Calculated properties

Formula, Space group, Case, Theory, Remark, Result
short-circuited NiSi2(001)/HfO2(001)/NiSi2(001) capacitor with a ferroelectric Pca2_1 film and Si-terminated electrodes, -, "8 cation layers, fluorite (C1) NiSi2 pseudomorphic to the film, single ferroelectric domain, abrupt junctions, P relative to centrosymmetric cubic fluorite", self-consistent HSE06 on r2SCAN+rVV10 geometries, not checked against measurements; the electrode is strained by up to 6.7%; an electrode reconstructed; a hybrid is unreliable in the metal, "through-thickness electric field in the film (positive along P, negative against it) -1.8 MV/cm"
gas-phase protolysis Ti(CH3)2Cp2 + HCl → Ti(CH3)Cp2Cl + CH4, -, -, r2SCAN-D4//ωB97X-D3(BJ), the same calculation in ωB97M-V missed its lab check on transition metals' reaction enthalpies, enthalpy of reaction at 298 K -194.4 kJ/mol
diamond cubic Si, Fd-3m, "Ga on Si's site next to Pt on Si's site, charge 0, spin 1/2, about Cs symmetry, nucleus: Si with 3 Si at 2.34 to 2.36 Å and 1 Ga at 2.39 Å, 4.01 Å from the atom with the most spin", PBEsol on HSE06 geometries, the isotropic part lacks core polarization, isotropic HFCC of ²⁹Si -25.1 MHz; axial component b of the ²⁹Si hyperfine tensor (A∥ = a + 2b) -5.44 MHz
electron-impact dissociative attachment of FeBr2(CO)2 gas forming FeBr(CO)2 and Br⁻, -, -, CCSD(T)//ωB97X-D3(BJ), not checked against measurements; a ground state's spin is unsure, thermochemical threshold at 0 K -0.38 eV
"Mo(110), with half a layer of O in threefold hollows (2×1)", -, "surface Mo atom (bonded to H, 2 O and 10 Mo; 1.1 Å below the adsorbate-free surface's top heavy atom) beside reacted SiH2(NEt2)2 (split into C8H21N2Si (on O) and H (on Mo)), coverage 0.55 per nm²", RPBE ΔSCF on r2SCAN+rVV10 geometries, "its lab check passed, but had no case like this; other products may be lower", "EB(Mo 3d5/2) (EF = 0, calibrated to one experimental line) 228.13 eV; Mo 3d5/2 relative binding energy (substrate line set to zero) 0.23 eV"
splitting of surface-bound OH into adsorbed hydrogen and oxygen atoms on Si/Ti-terminated Ti5Si3(0001), -, -, rev-vdW-DF2, not checked against measurements; the program warned about an electronic state; an adsorbed atom has sunk below the surface, ΔrE for separately adsorbed species -2.46 eV
AlHCp adsorbed on Al/Cu-terminated η2-CuAl(001) (axes b < c < a), -, -, optB88-vdW//rev-vdW-DF2, the same calculation in rev-vdW-DF2 missed its lab check, "formation energy (reference species: Al(s), CH4(g), H2(g)) 4.64 eV"
Mo(CO)6(ads) on clean Ta(110), -, "intact molecule, surface coverage 0.81 nm^-2", rev-vdW-DF2, the same calculation in r2SCAN+rVV10 missed its lab check, "energy of adsorption, negative when adsorption is favorable -8.72 eV"
Ru(0001) surface with a (2×2) overlayer of O in hcp hollows at 0.25 ML coverage, -, "band of the bend of CH bonded to two C and Ru (the 2nd highest in wavenumber of 5 such; 2 modes per cell) at the reacting site after the step RuCp2 → C10H9Ru* + H* (RuCp2 dissociates at a C-H bond of a ring), computational cell 1.0 nm² in area", r2SCAN+rVV10, not checked against measurements; the product may have lower forms, absolute IR intensity A per cell (E-field perpendicular to the surface) 0.2 km/mol
OsSi, Pm-3m, "isolated [100] nanowire with a diameter of 1.52 nm, made, 42 atoms/cell, cell formula Os21Si21", r2SCAN, not checked against measurements, energy per atom relative to the bulk crystal at 0 K 0.536 eV per atom; effective surface energy γ_eff at 0 K (excess energy per nominal area) 2.57 J/m2
amorphous In-Ga-Zn oxide (In:Ga:Zn = 2:1:3), -, "O atom (neighbours Zn at 1.85 Å (which has 4 O), Zn at 1.94 Å (5 O), In at 2.16 Å (4 O); 3.3 Å from the defect) at an O vacancy holding one H (charge -1; as H on metal; the missing O was bonded to 3 In; nearest metals In at 2.1 Å, In at 2.6 Å, In at 2.6 Å, Ga at 2.6 Å and Ga at 3.1 Å)", r2SCAN, "not checked against measurements; a learned potential made the glass; the structure isn't a minimum in HSE06; it may ionize in a larger cell; metals trap two of the electrons, and in HSE06 such forms are almost never as stable as charge +1; without the cell's charged background, about 0.2 eV higher per unit of positive charge; with the core hole its sign may differ", initial-state O 1s core-level shift (CLS) from the mean O binding energy in the defect-free film -0.67 eV; initial-state chemical shift of the O 1s XPS binding energy from the same atom's defect-free value -0.34 eV
BaTiO3, P4mm, "(001) cleavage, tetragonal perovskite structure, with a stepped cut in a cell of 7.94 × 7.94 Å", r2SCAN+rVV10 on r2SCAN geometries, "not checked against measurements; in r2SCAN the structure is unstable, or nearly so, even before it's strained; may depend on the slab's thickness", "Griffith work of fracture after relaxation (both fracture surfaces together, lowest-energy structure identified by r2SCAN) 2.62 J/m2"
thermal ALD Mo2N from MoF6 + (CH3)2NNH2 (in that order) on Mo/N-terminated β-Mo2N(001), -, "doses: 10 Pa for 2 s then 100 Pa for 10 s, with 5 s purges", a mean-field microkinetic model on rev-vdW-DF2 (worse than guessing on published processes), "this model missed its lab check; the model lacks some of a nitride's states, so a lack of growth may be false; no growth of Mo2N, with solid MoF3 favoured; that may be false, as this functional puts deposition too far uphill", net Mo growth per cycle at 100 °C 0.00 atoms/nm²; net N growth per cycle at 100 °C 0.00 atoms/nm²; net Mo growth per cycle at 200 °C 0.00 atoms/nm²; net N growth per cycle at 200 °C 0.00 atoms/nm²; net Mo growth per cycle at 300 °C 0.00 atoms/nm²; net N growth per cycle at 300 °C 0.00 atoms/nm²
one Cl atom on free-standing monolayer 1H-WSe2 with one Se vacancy in the upper face, -, at the transition state for passing through, r2SCAN+rVV10, bonds of the sheet break open, net magnetic moment 1 μ_B
free-standing (001) slab of polar orthorhombic (Pca21) ZrO2 with 6 cation layers, -, "polar axis along c, 1×2 supercell (53 Å²) with 2 OH⁻ adsorbed on the positive surface and 2 H⁺ on the negative surface, 1 Mg substituting for Zr and 1 oxygen vacancy, dopants in the outermost cation layer of the positive polar surface", r2SCAN+rVV10, not checked against measurements; the doped film is only metastable; includes a lasting rearrangement of the host, Mg doping energy relative to NaCl-structure MgO as reactant and monoclinic ZrO2 as product 0.443 eV per Mg
m-HfO2, -, "C-on-O substitution adjacent to an Y-on-Hf substitution, charge 0, spin 1/2, on the O site with 3 Hf at a mean 2.08 Å, about C1 symmetry, nucleus: O with 3 Hf at 2.04 to 2.13 Å, 2.71 Å from the atom with the most spin", r2SCAN on HSE06 geometries, in a test radical the isotropic part was over 25% off the all-electron value, isotropic part of the ¹⁷O hyperfine tensor -11.8 MHz; anisotropic ¹⁷O hyperfine coupling constant b (A∥ = a + 2b) -4.63 MHz
Ti, P6_3/mmc, "interstitial P atom, most favorable position, P 6-fold coordinated by Ti, with respect to P in gaseous P2", RPBE on rescaled r2SCAN geometries, not checked against measurements, heat of solution without zero-point correction -1.63 eV; solution energy with zero-point vibrational energy (ZPVE) evaluated at the r2SCAN level -1.58 eV
β-Si3N4(0001) surface terminated with 6.0 NH2 and 6.0 NH per nm², -, "loss peak (mostly the N-H stretch of hydrogen-bonded NH2 bonded to Hf and Si; the higher in wavenumber of 2 such) in the infrared difference spectrum (after less before, reacting groups only, field normal to the surface, 20 cm-1 line width) of the step N-HfCl2(NH2)* + NH3 → N-HfCl(NH2)2* + HCl (earlier: HfCl4 binds at N-H and loses Cl as HCl, then NH3 replaces the grafted group's Cl with NH2, releasing HCl), computational cell 1.5 nm² in area", r2SCAN+rVV10, not checked against measurements; the product may have lower forms, "lost infrared intensity, normalised to one cell and quoted for a single line of matching height 46 km/mol"
non-crystalline SiOₓ of composition x = 1.75 (Si40O70 cell), -, "reaction Si-Si + HBr → Si-Br + H-Si of one molecule with one Si-Si bond, at one representative 2.32 Å bond, attacked Si coordinated to 3 O and 1 Si, leaving Si coordinated to 2 O and 2 Si at 106°, 106° and 117° to that bond", PBE0-D3(BJ) on r2SCAN+rVV10 geometries, not checked against measurements; the glass is a bond-switching model, insertion energy of the intact molecule from the gas phase to a site beside the bond in the empty glass 1.70 eV
isolated Pd adatom at the B-type step (triangular microfacet) on Ag(111), -, -, RPBE, the same calculation in r2SCAN+rVV10 missed its lab check on barriers, "hop barrier on the terrace at the top of the step 0.041 eV; Ea for hopping along the step foot 0.336 eV; step-edge crossing barrier for a downward hop, referenced to the adatom at the upper edge 0.559 eV; excess energy of the hop-down transition state over the terrace-hop transition state 0.480 eV; step-descent barrier by exchange, from the upper step edge 0.060 eV; saddle-point energy for step descent by exchange relative to the terrace-diffusion saddle point -0.018 eV"
amorphous SiO2 with 4.1 OH per nm², -, "band of the O-H stretch of hydrogen-bonded OH bonded to Hf and Si (one mode per cell) at the reacting site before the step O-H* + O-Hf(OH)3* → (O)2Hf(OH)2* + H2O (earlier: HfCl4 binds at O-H and loses Cl as HCl, then H2O replaces the grafted group's Cl with OH, releasing HCl (three times)), 1.5 nm² cell", r2SCAN+rVV10, "such values missed their lab check in r2SCAN+rVV10; one small patch, and a learned potential made the glass", "ω_harm 3493 cm⁻¹; harmonic freq. (deuterated, H → D) 2544 cm⁻¹"
reaction Si3H8* → SiH3SiH2SiH2* + H* on Si-terminated TaSi2(10-12) precovered with 7.9 CH3 per nm², -, slab area 1.53 × 10⁻¹⁴ cm² per cell, RPBE//rev-vdW-DF2, "not checked against measurements; the surface itself rearranges; the layer rearranges into a lower form than its reference; an adsorbed state may be short-lived; it may split as it lands; the layer rearranges into a higher form than its reference, and a lower one may exist; the layer has a lower arrangement that the search missed", ΔrE for separately adsorbed species 0.43 eV
Si monovacancy in the vicinity of the Si0.5Ge0.5(001)/SiO2 interface with Si0.5Ge0.5 biaxially strained to the Si lattice parameter, -, "0.9 Å into the Si0.5Ge0.5 from interface 1, at a site bonded to 1 Ge + 2 O + 1 Si", HSE06, one site in one model; the defect moves or rebonds away from this site, "net magnetic moment (spin only) in charge state -1 1 μ_B; minimum O-Si distance across the vacancy (q = -1) 1.63 Å; largest atomic Hirshfeld spin population, on Si, charge state -1 0.25 μ_B"
"Si dangling-bond site (neighbours: two C, one O) near the SiO2-on-3C-SiC(001) interface", -, "0.8 Å into the 3C-SiC from interface 1, total charge 0, reaction: Si• + H2 → Si-H + H", LC-ωPBE, one path at one site in one model; may include a change elsewhere in the stack; the products have a lower arrangement; the same calculation in HSE06 missed its lab check, "activation energy for the reverse reaction, Ea,r 0.12 eV"
GaN, -, "Os-on-Ga substitution, charge +3, spin 1, about C3v symmetry, nucleus: Ga with 4 N at 1.92 to 2.08 Å, 3.29 Å from the atom with the most spin, mean of 3 alike", PBEsol on HSE06 geometries, -, nuclear quadrupole coupling constant (NQCC) of gallium-69 40.7 MHz; spin density integrated over the atom's Voronoi cell 0.016 electrons
amorphous In-Ga mixed oxide with a molar In-to-Ga ratio of 3:1, -, "In atom (with a share of the trapped electrons; neighbours O at 2.11, 2.15 and 2.17 Å; nearest metal In at 2.71 Å; 2.01 Å from the defect) at an O vacancy with one H 3.7 Å away (charge -1; as H on metal; the missing O was bonded to 2 In and 1 Ga; the metals nearest to the vacant site are In at 2.0 Å, In at 2.0 Å, In at 3.4 Å, In at 3.4 Å and In at 3.5 Å)", r2SCAN, "not checked against measurements; a learned potential made the glass; metals trap two of the electrons, and in HSE06 such forms are almost never as stable as charge +1; without the cell's charged background, about 0.2 eV higher per unit of positive charge; with the core hole its sign may differ", initial-state In 1s core-level shift (CLS) from the mean In binding energy in the defect-free film 0.36 eV; initial-state chemical shift of the In 1s XPS binding energy from the same atom's defect-free value 0.17 eV
GaAs, -, "Ga-on-As antisite adjacent to a Ga-on-As antisite, charge -1, spin 1/2, about C1 symmetry, nucleus: Ga with 4 Ga at 2.39 to 2.55 Å, part of the defect and with the most spin", HSE06, "sensitive to the k-mesh; rough, as it's sensitive to the k-mesh; the isotropic part lacks core polarization", principal value of A(⁶⁹Ga) closest to zero 62.9 MHz; intermediate-magnitude principal value of the ⁶⁹Ga hyperfine tensor -150 MHz; ⁶⁹Ga principal hyperfine coupling constant (largest in magnitude) -159 MHz
amorphous indium gallium zinc oxide with an atomic ratio of In:Ga:Zn = 2:3:1, -, "O atom (bonded to 1 In and 2 Ga; 3.24 Å from the defect) at interstitial H (charge -1; as a hydroxyl; nearest metals Ga at 2.5 Å, In at 2.6 Å, In at 2.7 Å, In at 3.0 Å and In at 3.2 Å)", r2SCAN, "not checked against measurements; a learned potential made the glass; it may ionize in a larger cell; metals trap two of the electrons, and in HSE06 such forms are almost never as stable as charge +1; without the cell's charged background, about 0.2 eV higher per unit of positive charge; with the core hole its sign may differ", initial-state O 1s core-level shift (CLS) from the mean O binding energy in the defect-free film 0.26 eV; initial-state chemical shift of the O 1s XPS binding energy from the same atom's defect-free value 0.09 eV
layered hexagonal (held flat) AlN with Ca on 25% of the cation sites and Sn on 25% of the cation sites, -, "stress-free, one quasi-random Al24Ca12Sn12N48 cell", r2SCAN+rVV10, not checked against measurements, a-axis lattice constant 3.566 Å; c-axis lattice parameter 4.525 Å
Ge dangling bond backed by two Si and one Ge near the interface of SiO2 on relaxed Si0.25Ge0.75(001), -, "0.9 Å into the Si0.25Ge0.75 from interface 1, total charge 0, reaction: Ge-H → H in one of that atom's back bonds", RPBE + transition-state theory with a kT/h prefactor, one path at one site in one model; the products have a lower arrangement; the same calculation in HSE06 missed its lab check, decadic logarithm of the ZPVE-corrected rate constant of the reverse reaction in s⁻¹ at 125 °C 10.1; decadic logarithm of the ZPVE-corrected rate constant of the reverse reaction in s⁻¹ at 400 °C 11.5
gaseous Ga(acac), -, name: (acetylacetonato)gallium, binary-encounter-Bethe (BEB) theory on G0W0 levels//ωB97X-D3(BJ), not checked against measurements, energy of the electron-impact ionisation cross-section maximum 79 eV
Ru(CH3)Cl(CO)3* + H* → RuCl(CO)3* + CH4* step on the (110) surface of RuAl with mixed Al/Ru termination, -, -, harmonic transition-state theory on r2SCAN+rVV10//rev-vdW-DF2, the same calculation in rev-vdW-DF2 missed its lab check on barriers; a much lower path may exist; the slab's lower magnetic state isn't used, "common logarithm of the rate constant of the forward reaction in s⁻¹ per site, at 200 °C and unit coverages -7.2; common logarithm of the rate constant of the forward reaction in s⁻¹ per site, at 300 °C and unit coverages -3.4; common logarithm of the rate constant of the forward reaction in s⁻¹ per site, at 400 °C and unit coverages -0.8; log10 of the backward rate constant in site⁻¹ s⁻¹ at 300 °C and unit coverages -3.2"